DFT results

α-alumina, C substitutional on O neighboring a Si substitutional on Al, charge +1, spin 1, about C1 symmetry, nucleus: O with 4 Al at 1.85 to 2.03 Å, 2.58 Å from the atom with the most spin / DFT-HSE06 / principal ¹⁷O hyperfine value (smallest in size) -11.9 MHz / principal ¹⁷O hyperfine value (middle in size) -12.3 MHz / principal ¹⁷O hyperfine value (largest in size) -29.6 MHz / core-polarization part of the isotropic ¹⁷O hyperfine coupling 4.47 MHz